Calculated properties

| Compound | Symmetry | Functional | Result |
|---|---|---|---|
| orthorhombic PbSc2O4 | Pnma | HSE06, on the structure from B3LYP, of the electrons alone, at long wavelengths | refractive index in HSE06 2.279; birefringence in HSE06 0.108 |
| rhombohedral Ge2SiAs | R-3m | HSE06 hybrid DFT | calculated least direct gap 0.63 eV |
| NdZn5 | P6/mmm | r2SCAN meta-GGA | shear modulus 46 GPa; Young's modulus 117 GPa |
| KLi11B2P2(PO4)4 | Imm2 | r2SCAN+rVV10 | volume 12 Å³/atom |
| monoclinic Cu5Al9TiS20 | Cm | r2SCAN meta-GGA | density 3.40 g/cm³; energy above competing phases 39 meV/atom; cohesive energy 4.31 eV/atom; states at Fermi level 0.48 per eV per atom |
| Nb19Ge5 | P2/m | r2SCAN meta-GGA | energy of formation -0.3 eV/atom |
| Li4CuZnGe2 | P-4m2 | r2SCAN+rVV10 | volume 13 Å³/atom |
| monoclinic Mg2Si5N8 | Cc | HSE06 hybrid DFT | lattice thermal conductivity along a at 300 K by the Boltzmann equation in HSE06 11.49 W/(m K); lattice thermal conductivity along b at 300 K by the Boltzmann equation in HSE06 7.87 W/(m K); lattice thermal conductivity along c at 300 K by the Boltzmann equation in HSE06 13.55 W/(m K); free path beyond which half of the heat is carried at 300 K by the Boltzmann equation in HSE06 190.5 nm; mean lattice thermal conductivity with one isotope of each element at 300 K by the Boltzmann equation in HSE06 10.77 W/(m K); share of the heat-carrying phonons' scattering that is by four-phonon collisions at 300 K by the Boltzmann equation in HSE06 7.9 % |